[LDA] C3Cr2Nb2Si (P3m1, no. 156), +1% equibiaxial strain in (0001), other strain components zero: net magnetization = 0.15 μB/atom
[PBE] Rb4Se4Zr (P-43m, no. 215), -2% (110) biaxial strain (remark: doubtful): hole effective mass (harmonic mean over directions) = 4.745 mₑ
[GFN1-xTB (tight binding)] ordered NiGe0.125Si0.875 (Pm, no. 6), +1% (100) biaxial strain (remark: doubtful: it relaxed to a cell whose proportions differ from the given one's by over 8%): V/N = 14.0 Å3/atom
[PBE] ordered Hf0.75Ti0.25N (I4/mmm, no. 139): V/N = 11.2 Å3/atom
[CHGNet 0.3.0+D3(BJ) (machine-learned potential)] Ba3O9SnTi2 (Cmmm, no. 65): V/N = 13.4 Å3/atom
[LAK] YLuH6O6 (P-6): hole effective mass (harmonic mean over directions) = 1.103 mₑ
[PBEsol] BiO6Pb2Ta (Amm2, no. 38), +3% equibiaxial strain in (100), other strain components zero: ⟨d_NN⟩ = 2.082 Å, distance from tantalum to the closest atom in its first coordination shell = 1.839 Å, maximum first-shell Ta–neighbour separation r_max = 1.925 Å
[PBE] Ge2S2Sb2Te3 (Cm, no. 8): V/N = 30.4 Å3/atom
[MACE-MPA-0 (machine-learned potential)] CsCl-type MnNi: polycrystalline longitudinal elastic wave velocity v_l = 5.774 km/s, polycrystalline shear wave velocity = 3.002 km/s, θ_D^el = 429.5 K [lab value: MnNi (L1_0, P4/mmm): Debye temperature 422 K (calorimetric, low-temperature specific heat)]
[r2SCAN] MoCrO6 (Amm2), +3.6% biaxial strain in the (001) plane, other dimensions held: hole effective mass (harmonic mean over directions) = 1.670 mₑ
[PET-MAD-S 1.6 (machine-learned potential)] GeSb2Se2Te2 (Imm2), at 2 GPa: V/N = 28.7 Å3/atom
[PBEsol] N8PbSi5 (I-4, no. 82): hole effective mass (harmonic mean over directions) = 1.229 mₑ
[LDA] CaCo2Mn2Zr (Imm2, no. 44), +1% (001) biaxial strain: net magnetization = 0.68 μB/atom
[PET-OMAD-S (machine-learned potential)] CuAu-type CuInTe2: K_0 = 48 GPa [lab value: CuInTe2 (chalcopyrite, I-42d): bulk modulus 36 GPa]
[PBE] Mg3O8Si2Zn (R-3m, no. 166), +1.6% (0001) biaxial strain: cell length a = 5.896 Å, length of lattice vector c = 13.91 Å, density ρ = 3.837 g/cc, ⟨d_NN⟩ = 1.805 Å, distance from silicon to the closest atom in its first coordination shell = 1.682 Å, maximum first-shell Si–neighbour separation r_max = 1.689 Å
[HSE03] In4MgOP4 (P-43m, no. 215): theoretical E_g = 0.00 eV
[vdW-DF-cx] Mg3Pb5S7Se (R3m, no. 160) (remark: doubtful: it includes the strain energy of another functional's geometry): formation enthalpy = -0.93 eV per atom
[r2SCAN] GeSiTi (Fdd2, no. 43), -0.8% (001) biaxial strain: DOS within ~0.2 eV of E_F = 0.331 states/eV per atom
[PET-OMAD-S (machine-learned potential)] Nb2Si6Ti (C222, no. 21): Voigt–Reuss–Hill shear modulus = 111.7 GPa, Young's modulus (Voigt–Reuss–Hill average) = 269.4 GPa, Poisson's ratio ν_H in the Hill approximation = 0.206, polycrystalline longitudinal elastic wave velocity v_l = 7.602 km/s, polycrystalline shear wave velocity = 4.626 km/s, θ_D^el = 628.0 K
[PBEsol] CTi (P63/mmc, no. 194), +1% (10-10) biaxial strain: DOS within ~0.2 eV of E_F = 0.121 states/eV per atom, energy difference ΔE with respect to the unstrained lattice = 2.267 meV per atom, average of the two in-plane principal stresses (tension taken as positive) = 3.048 GPa
[WC] alpha-NiS (P63/mmc): DOS within ~0.2 eV of E_F = 0.668 states/eV per atom, average Fermi velocity = 3.315 10⁵ m/s
[revPBE] cubic perovskite O3PbV, treated as non-magnetic: theoretical E_g = 0.00 eV
[revPBE] MoTe2, isolated sheet (remark: doubtful): DOS within ~0.2 eV of E_F = 0.209 states/eV per atom
[PBE] Cu2S (Pn-3m, no. 224) (remark: doubtful): polycrystalline longitudinal elastic wave velocity v_l = 4.002 km/s, polycrystalline shear wave velocity = 0.743 km/s, θ_D^el = 92.96 K [lab value: Cu2S (α, Aem2): Debye temperature 300 K]
[r2SCAN] tetragonal S2Si (I-42d, no. 122): lowest zone-centre optic mode frequency (negative when imaginary) = 124.2 cm^-1
[PBEsol] CoCuPd (P-3m1, no. 164): DOS within ~0.2 eV of E_F = 0.930 states/eV per atom, spin polarisation near the Fermi level = -61.84 %, highest spin moment of any atom = 1.849 Bohr magnetons
[GW (G0W0@PBE)] sphalerite (SZn): theoretical E_g = 3.37 eV [lab value: band gap 3.68 eV (cubic, 298 K)]
[PBEsol] fluorite-type Al2Pt (Fm-3m, no. 225), +2% (001) biaxial strain: lowest zone-centre optic mode frequency (negative when imaginary) = 230.1 cm^-1
[rVV10] Br2Mn (C2/m, no. 12), +1.6% (001) biaxial strain (remark: doubtful): average electron effective mass = 2.04 mₑ
[PBEsol] In3GaO6 (R3), -2.4% biaxial strain in the (0001) plane, other dimensions held: average electron effective mass = 0.19 mₑ
[PBE+U] GdNbV4 (P-3m1, no. 164): formation enthalpy = 0.19 eV per atom
[MACE-MPA-0 (machine-learned potential)] PbCaSn2O6 (P4/mmm): Voigt–Reuss–Hill shear modulus = 80.96 GPa, Young's modulus (Voigt–Reuss–Hill average) = 205.6 GPa, C11 = 274.9 GPa, C12 = 86.95 GPa, C13 = 84.75 GPa, C33 = 275.5 GPa